DFT results

H-terminated Si(111) (initially one H per surface Si) with 2.6 H atoms per nm² replaced by F, recoil ejection of SiF from the surface, single trajectory, recoil energy 7.678 eV, whole SiF group kicked along the outward surface normal, 3 Si–Si bonds to the surface, group's Si atom 1.62 Å below the topmost atom, 1.15 nm² cell, 0 K
functional: r2SCAN molecular dynamics
attractive force drawing SiF back to the surface after 10.3 fs: 3.77 eV/Å
attractive force drawing SiF back to the surface after 20.8 fs: 4.87 eV/Å
attractive force drawing SiF back to the surface after 34.3 fs: 2.67 eV/Å
attractive force drawing SiF back to the surface after 52.3 fs: 1.16 eV/Å
attractive force drawing SiF back to the surface after 74.8 fs: 1.23 eV/Å
attractive force drawing SiF back to the surface after 107.8 fs: 0.60 eV/Å

Mo(110) with 3.6 O per nm² on its terrace, etch step *MoO + *O → MoO2(g) (the Mo is an adatom, and takes O from the terrace), 1.12 nm² cell
functional: RPBE//r2SCAN+rVV10
remark: not checked against measurements
ΔE‡: 0.33 eV
reverse activation barrier relative to the adsorbed products: 0.44 eV

one aluminum atom on free-standing monolayer 1H-MoTe2 with one molybdenum vacancy
functional: rev-vdW-DF2 on r2SCAN+rVV10 geometries
remark: the same calculation in r2SCAN+rVV10 missed its lab check
binding strength at the deepest site, measured from the isolated atom (positive if bound): 4.93 eV
lowest-energy-site energy with respect to an adatom on the pristine monolayer: -3.60 eV

hexagonal La2O3 (space group P-3m1), interstitial H, charge 0, spin 1/2, about D3d symmetry
functional: r2SCAN on HSE06 geometries
remark: this charge is never the stable one
total spin population on the H atoms: 0.62 electrons
total spin population on the La atoms: 0.00 electrons
total spin population on the O atoms: 0.38 electrons

dissociation of adsorbed SiBrCl2 into adsorbed SiBrCl and Cl on Si/Ti-terminated C54 TiSi2(131) (a < b < c setting)
functional: harmonic transition-state theory on optB88-vdW//rev-vdW-DF2
remark: the same calculation in rev-vdW-DF2 missed its lab check on barriers
log10 kf(200 °C) in s⁻¹: 10.9
log10 kf(300 °C) in s⁻¹: 11.1
log10 kf(400 °C) in s⁻¹: 11.4
log10(k_rev/s⁻¹) at 300 °C, per site at unit coverages: 0.9

tetragonal perovskite BaTiO3, W incorporated on the Ti sublattice, using elemental reference phases for the atomic chemical potentials
functional: r2SCAN with HSE06 band edges
remark: the perfect host is probably unstable at 0 K; not checked against measurements
defect formation energy with EF halfway between the VBM and CBM: 0.94 eV
most stable charge state with the Fermi level at midgap: 2 e

amorphous SiO2 between W(110) electrodes with 1.8 more O per nm², Si atom (bonded to 2 O at 1.68 to 1.70 Å, 1 Si at 2.39 Å and 2 W at 2.52 to 2.74 Å; 2.0 Å into the amorphous SiO2 from the electrode's outer plane) in a stack
functional: PBEsol ΔSCF on r2SCAN geometries
remark: atoms' shifts narrowly missed their lab check; one small model of the interface; the stack has a lower, rebuilt form; the oxide's binding energies are probably too high
Si 2p XPS peak position in binding energy (EF = 0, calibrated to one measured peak): 101.08 eV

bare Cu(111), reaction EtSH → SEt* + H* (dissociative adsorption), 0.88 nm² cell
functional: transition-state theory on RPBE//r2SCAN+rVV10
remark: r2SCAN+rVV10 missed its lab check on barriers
decadic logarithm of the rate per available site in 1/s, from the gas phase over the barrier, at 1 Torr and 300 °C: -3.5
decadic logarithm of the rate per available site in 1/s, from the gas phase over the barrier, at 1 Torr and 400 °C: -2.7